Simulation summary

r2SCAN+rVV10 predicts that RbAs4O6I (space group P6/mmm, hexagonal) has a mean electron effective mass of 0.53 electron masses.
DFT (r2SCAN) gives Sr2TiGeO6 (space group Fm-3m, cubic) a bulk modulus of 194 GPa.
DFT (r2SCAN) predicts that Li3Pb2NpS6 (space group C2/m) has a sizes of spin moments (with spin-orbit coupling, Np) of 2.19 μB.
hybrid DFT (HSE06) gives Rb3Bi3USe8 (space group R-3m) a calculated band gap of 1.93 eV.